Computed values

| Crystal | Symmetry | System | Theory | Remark | Result | lab value |
|---|---|---|---|---|---|---|
| AcBrCl$_{2}$ | Cmcm | temperature: 300 | Boltzmann equation in PET-MAD, on a structure that the potential relaxed and DFT didn't | - | mean lattice thermal conductivity κ$_{L}$ at room temperature (BTE, machine learning potential) 1.37 W/m·K; lattice thermal conductivity along the most conductive direction at room temperature from the Boltzmann transport equation with a machine-learned potential 1.52 W/m·K; lowest principal lattice thermal conductivity (LTC) at room temperature from a phonon BTE calculation with a machine learning potential (MLP) 1.14 W/m·K; lattice thermal conductivity anisotropy ratio κ$_{max}$/κ$_{min}$ at room temperature (BTE, machine-learned potential) 1.33; MLIP-BTE average κ$_{lat}$ at room temperature with no isotope scattering 1.38 W/m·K; mean relative phonon linewidth at room temperature (BTE, machine-learning potential) 3.5 % | - |
| MgAl$_{2}$Te$_{2}$S$_{2}$ | R$\bar{3}$m | - | r²SCAN | - | heat of formation -1.1 eV atom⁻¹ | - |
| cubic CsSnBr3 | Pm-3m | temperature: 300 | PET-OMAD, anharmonic (SCPH) (on a structure that the potential relaxed and DFT didn't) | - | static frequency of the softest supercell mode at room temperature from SCPH with an MLIP -9 cm-1; static frequency of the softest cell-doubling mode at room temperature (SCPH, machine-learned potential) -9 cm-1; lowest static optical phonon frequency at Γ, if that mode is polar (SCPH, ML potential, 300 K) 29 cm-1; anharmonicity metric σ$_{A}$ (MLFF-based SCPH, T = 300 K) 0.52; SCPH stabilisation temperature with a machine-learned force field 400 K | - |
| Cs2PoSeS | Imm2 | - | r²SCAN | - | cell volume per atom 37 Å^3/atom | - |
| Na$_{2}$PtS$_{2}$ | C2/m | - | r²SCAN, of the electrons alone, at long wavelengths | - | birefringence Δn 0.951; n 2.350 | - |
| Pb$_{2}$OF$_{2}$ | P4$_{2}$/nmc | - | r²SCAN | - | ρ$_{calc}$ 8.08 g cm⁻³; ΔE vs. competing phases -12 meV per atom; cohesive energy (E$_{coh}$) 4.09 eV atom⁻¹ | density 8.16 g/cm³ (single crystal, measured density) |
| Rb2CaSiO4 | I-4 | - | LDA | - | magnetic moment per atom 0.0 μ_B/atom | - |
| ordered In$_{0.5}$Ga$_{0.5}$S | P$\bar{1}$ | - | r²SCAN+rVV10 | - | static k value 12 | - |
| Zr$_{5}$Sn$_{3}$O | P6$_{3}$/mcm | - | r²SCAN | - | ρ$_{calc}$ 7.74 g cm⁻³; ΔE vs. competing phases 13 meV per atom; cohesive energy (E$_{coh}$) 5.71 eV atom⁻¹; total DOS at the Fermi energy 0.56 per eV per atom | - |
| tetradymite (Bi$_{2}$Te$_{2}$S) | - | - | r²SCAN+rVV10 | - | magnetic moment per atom 0.0 μ_B/atom | - |
| Nb$_{3}$As$_{2}$Se$_{5}$ | I4mm | - | HSE06 | - | theoretical E$_{g}$ 1.3 eV | - |
| La$_{4}$H$_{9}$ | P4/mmm | - | r²SCAN+rVV10 | - | maximum plasma frequency over all directions 3.33 eV; range of the plasma energy ħω_p over all directions (highest minus lowest) 2.14 eV | - |
| Ac$_{2}$PdPt | Amm2 | - | isotropic Eliashberg theory in PBEsol | - | isotropic Eliashberg T$_{c}$ 0.0 K | - |
| KBeSb | P6$_{3}$/mmc | - | PBEsol | - | theoretical E$_{g}$ 0.7 eV | - |
| CsRh$_{2}$In$_{9}$ | P6/mmm | - | r²SCAN | - | cell volume per atom 25 Å^3/atom | - |
| CdSb2S3I2 | C2/m | - | r²SCAN with spin-orbit coupling | - | r2SCAN spin splitting at the valence band maximum 0.000 meV; valence-band-edge Rashba constant calculated with r²SCAN 0.00 eV Å; CBM spin splitting (r2SCAN) 0.000 meV; r²SCAN conduction-band-edge Rashba constant 0.00 eV Å; valley splitting Δ$_{v}$ of the valence band edge at the r²SCAN level 0.000 meV | - |
| ordered RbHg$_{0.5}$Cd$_{0.5}$Br$_{3}$ | Fm$\bar{3}$m | - | r²SCAN+rVV10 | - | ρ$_{calc}$ 4.82 g cm⁻³; ΔE vs. competing phases 59 meV per atom; cohesive energy (E$_{coh}$) 2.51 eV atom⁻¹ | - |
| Cs$_{2}$ZnInCl$_{5}$ | I4/mcm | - | the Bethe-Salpeter equation (on r²SCAN's bands) | - | BSE-calculated electron–hole binding energy of the lowest-lying spin-singlet exciton 1.109 eV; energy of the first bright exciton relative to the lowest singlet exciton 0.000 meV; total oscillator strength f$_{tot}$ of the first bright exciton 3.11 per nm³; oscillator strength f of the lowest-energy bright exciton, maximized over light polarization 9.3 per nm³; energy of the lowest singlet exciton relative to the lowest triplet 936.9 meV | - |
| Rb$_{2}$TeI$_{2}$Br$_{4}$ | I4/m | - | r²SCAN+rVV10 | without LO-TO splitting | top zone-centre optical mode 182 cm-1 | - |
| ullmannite-type PdSbS | P213 | - | r²SCAN | - | ρ$_{calc}$ 7.10 g cm⁻³; ΔE vs. competing phases -45 meV per atom; cohesive energy (E$_{coh}$) 3.65 eV atom⁻¹; total DOS at the Fermi energy 0.35 per eV per atom | - |
| BaMn$_{2}$Ge$_{2}$O$_{7}$ | Cmcm | - | r²SCAN | - | ρ$_{calc}$ 4.40 g cm⁻³; ΔE vs. competing phases 18 meV per atom; cohesive energy (E$_{coh}$) 5.16 eV atom⁻¹ | - |
| Y2PBr2 | R-3m | - | r²SCAN+rVV10 | - | plasma frequency anisotropy ω$_{p}$,mid/ω$_{p}$,max along the principal axes 1 | - |
| Li$_{5}$NdB$_{16}$O$_{28}$ | P1 | - | r²SCAN | - | heat of formation -2.6 eV atom⁻¹ | - |
| Mo$_{2}$Ni$_{3}$Ga$_{8}$ | I$\bar{4}$3d | - | r²SCAN | - | cell volume per atom 16 Å^3/atom | - |